DFT results

Within AFQMC, KZnP (space group P-6m2) is found to have a cohesion energy of 2.455 eV/atom.

CS2 (space group No. 136) was studied in AFQMC, where its cohesion energy equals 4.172 eV/atom.

Within AFQMC, InAl2P2Sb (space group No. 44) is found to have a cohesion energy of 3.721 eV/atom.

LiGeP (space group R3m) was studied in AFQMC, where its cohesion energy equals 3.397 eV/atom.

MgCdS2 (space group No. 156) was studied in AFQMC, where its cohesion energy equals 3.416 eV/atom.

Na2SiMoN4 (space group I-4) was studied in AFQMC, where its cohesion energy equals 4.790 eV/atom.